| Crystal | Symmetry | System | Method | Remark | Result | expt. |
|---|---|---|---|---|---|---|
| Cd4SSeTe2 | R3m | neutral Se vacancy, 32-atom cell, from the pure elements | PET-OMAD-S (machine-learned potential) | - | defect formation energy 2.62 eV | - |
| FeB-type TiSi | Pnma | (100) surface, 9.6 Å film | PBEsol | - | calculated bandgap 0.00 eV | bulk TiSi (Pnma): band gap = 0 eV (metallic, no gap) |
| alpha-cristobalite SiO2(001) surface | - | d_slab = 7.1 Å | PW91 | doubtful: it includes the strain energy of another functional's geometry | E_surf 1.93 J m-2 | SiO2 (amorphous, fused silica): mean surface energy = 0.3 J/m² (approximate, solid-vapour) |
| Hf2TiS3Se3 | Cm, monoclinic | two-dimensional structure, 2 layers thick | HSE06 | - | ionization potential (IP) 6.12 eV | - |